Simulation summary

crystal	space group	theory	remark	energy of mixing from Cu3AlTe4 and Ni3AlTe4 in the I-42m structure [meV/atom]
CuNi₂AlTe₄	I4̄	DFT (LDA)	doubtful: it includes the strain energy of another functional's geometry	4.088